Calculated properties

Ga₂AlS₄ (P3̄m1, #164); r2SCAN+rVV10; bulk modulus K 41 GPa